First-principles data

We ran revTPSS on TiRu₂IrO₈ [No. 35] and found that its N(E) within ~0.4 eV of EF is 0.526 states/eV per atom.
We ran PW91 on ordered Ta₀.₅Nb₀.₅Ru [No. 139] (at 10 GPa) and found that its N(E) within ~0.2 eV of EF is 1.070 states/eV per atom and its mean Fermi velocity ⟨vF⟩ is 4.219 10⁵ m/s.